crystal & space group & system & theory & remark & isotropic ²⁹Si hyperfine coupling a [MHz] & axial ²⁹Si hyperfine coupling b (A∥ = a + 2b) [MHz] \\
\hline
wurtzite aluminum nitride & P6$_{3}$mc & silicon-germanium pair (Si$_{\mathrm{Al}}$–Ge$_{\mathrm{Al}}$), charge +1, spin 1/2, about Cs symmetry, nucleus: Si with 4 N at 1.72 to 1.80 Å, part of the defect, 3.22 Å from the atom with the most spin & HSE & this charge is never the stable one; the isotropic part lacks core polarization & -0.84 & -3.22 \\
4H-silicon carbide & P6$_{3}$mc & scandium-magnesium pair (Sc$_{\mathrm{Si}}$–Mg$_{\mathrm{Si}}$), 4H polytype, charge 0, spin 3/2, on the hexagonal site of Si and the quasi-cubic site of Si, about Cs symmetry, nucleus: Si with 4 C at 1.82 to 1.88 Å, 3.95 Å from the atom with the most spin, mean of 2 alike & PBEsol on HSE06 geometries & the ground state is unsure; the isotropic part lacks core polarization & 5.50 & -0.49 \\
diamond cubic silicon & - & silicon-bismuth pair (Si$_{\mathrm{i}}$–Bi$_{\mathrm{Si}}$), charge 0, spin 1/2, about Cs symmetry, nucleus: Si with 4 Si at 2.33 to 2.41 Å, 3.22 Å from the atom with the most spin, mean of 2 alike & PBEsol on HSE06 geometries & the isotropic part lacks core polarization & -17.2 & -0.64 \\
cubic yttria & Ia$\bar{3}$ & silicon-silicon pair (Si$_{\mathrm{Y}}$–Si$_{\mathrm{Y}}$), charge +1, spin 1/2, on the Y site with 6 O at a mean 2.28 Å and the Y site with 6 O at a mean 2.28 Å, about C1 symmetry, nucleus: Si with 4 O at 1.65 to 1.70 Å, part of the defect, 3.63 Å from the atom with the most spin & r2SCAN on HSE06 geometries & this charge is never the stable one; the isotropic part lacks core polarization & -2.46 & -0.17 \\
zinc-blende gallium arsenide & F$\bar{4}$3m & vacancy-silicon pair (V$_{\mathrm{As}}$–Si$_{\mathrm{As}}$), charge -1, spin 1/2, about C1 symmetry, nucleus: Si with 4 Ga at 2.35 to 2.41 Å, part of the defect, 4.6 Å from the atom with the most spin & PBEsol on HSE06 geometries & this charge is never the stable one; the isotropic part lacks core polarization & 0.20 & -0.36 \\
low quartz (silica) & - & magnesium-gallium pair (Mg$_{\mathrm{Si}}$–Ga$_{\mathrm{Si}}$), charge 0, spin 1/2, about C1 symmetry, nucleus: Si with 4 O at 1.60 to 1.62 Å, 3.58 Å from the atom with the most spin & HSE & the isotropic part lacks core polarization & 0.26 & -0.30 \\
zinc-blende Si$_{0.5}$Ge$_{0.5}$ & - & vacancy-tin pair (V$_{\mathrm{Si}}$–Sn$_{\mathrm{Ge}}$), an ordered alloy, charge -1, spin 1/2, about Cs symmetry, nucleus: Si with 4 Ge at 2.39 to 2.41 Å, 2.41 Å from the atom with the most spin, mean of 2 alike & PBEsol on HSE06 geometries & sensitive to the k-mesh; the isotropic part lacks core polarization & -7.34 & -3.83 \\
zircon-type hafnium silicate & - & substitutional antimony on the hafnium site, charge 0, spin 1/2, about D2d symmetry, nucleus: Si with 4 O at 1.62 to 1.63 Å, 3.63 Å from the atom with the most spin, mean of 4 alike & HSE & this charge is never the stable one; the isotropic part lacks core polarization & -13.6 & -1.63 \\
zircon-type ZrSiO$_{4}$ & - & vacancy-phosphorus pair (V$_{\mathrm{Si}}$–P$_{\mathrm{Si}}$), charge 0, spin 1/2, about Cs symmetry, nucleus: Si with 4 O at 1.62 to 1.64 Å, 4.32 Å from the atom with the most spin, mean of 2 alike & PBEsol on HSE06 geometries & the isotropic part lacks core polarization & 0.68 & -0.13 \\
β-Si3N4 & P63/m & Re on Si's site, charge +1, spin 1, about Cs symmetry, nucleus: Si with 4 N at 1.73 to 1.76 Å, 3.25 Å from the atom with the most spin, mean of 2 alike & PBEsol on HSE06 geometries & the isotropic part lacks core polarization & -18.5 & -1.39 \\